At the DFT-r2SCAN level, CaCuSb$_{2}$ [P4/nmm, no. 129] shows a density of electronic states at ε$_{F}$ of 0.40 per eV per atom. According to DFT-r2SCAN, BaMg6Sn6 [Immm] has a density of electronic states at ε$_{F}$ of 0.45 per eV per atom. According to r²SCAN+rVV10, Ge$_{5}$SbTe$_{4}$ [I4/mmm, no. 139] has a density of electronic states at ε$_{F}$ of 0.28 per eV per atom. At the r²SCAN+U level, Ni4CoO8 [C2/m] shows a density of electronic states at ε$_{F}$ of 0.12 per eV per atom. At the r²SCAN+rVV10 level, AgCuSnTe$_{3}$ [P2$_{1}$/m, no. 11] shows a density of electronic states at ε$_{F}$ of 0.46 per eV per atom. According to DFT-r2SCAN, Sc$_{2}$HfTaC$_{4}$ [P2/m, no. 10] has a density of electronic states at ε$_{F}$ of 0.31 per eV per atom. According to DFT-r2SCAN, PdAuAl$_{2}$ [P4/mmm, no. 123] has a density of electronic states at ε$_{F}$ of 0.21 per eV per atom. According to r²SCAN+rVV10, Y$_{3}$AlSe$_{2}$ [Immm, no. 71] has a density of electronic states at ε$_{F}$ of 0.20 per eV per atom. At the DFT-r2SCAN level, LaAg$_{3}$In$_{2}$ [C2/m, no. 12] shows a density of electronic states at ε$_{F}$ of 0.34 per eV per atom. At the DFT-r2SCAN level, MgRh [C2/m, no. 12] shows a density of electronic states at ε$_{F}$ of 0.34 per eV per atom. At the DFT-r2SCAN level, Mg$_{6}$Pt$_{5}$Zn [P2/m, no. 10] shows a density of electronic states at ε$_{F}$ of 0.27 per eV per atom. According to DFT-r2SCAN, PdAg5Au4 [P4/mmm] has a density of electronic states at ε$_{F}$ of 0.28 per eV per atom. At the DFT-r2SCAN level, AlTi$_{3}$N$_{4}$ [Pm$\bar{3}$m, no. 221] shows a density of electronic states at ε$_{F}$ of 0.37 per eV per atom. According to DFT-r2SCAN, Ba2Rh2Cu [Immm] has a density of electronic states at ε$_{F}$ of 0.70 per eV per atom. At the DFT-r2SCAN level, Ni$_{4}$PdPt$_{3}$ [P4mm, no. 99] shows a density of electronic states at ε$_{F}$ of 0.92 per eV per atom. At the DFT-r2SCAN level, TiPd$_{5}$Au$_{4}$ [C2/m, no. 12] shows a density of electronic states at ε$_{F}$ of 0.42 per eV per atom.